DFT-r2SCAN gives Ga2Pd3Mg (space group No. 123) a density of states at the Fermi energy of 0.35 per eV per atom.